DFT results

formula  case  method  remark  log10(equilibrium coverage) of the molecularly adsorbed species at 250 °C, as a fraction of sites and with reactions neglected
OH-terminated amorphous Al$_2$O$_3$ (7.2 OH nm⁻²)  SiCl4 adsorbed, 1.11 nm² cell, gas at 10 Pa  transition-state theory on HSE06-D3(BJ)//r²SCAN+rVV10  not checked against measurements; includes a surface proton's move; one patch of a glass that a learned potential made; the slab has a lower form  -3.9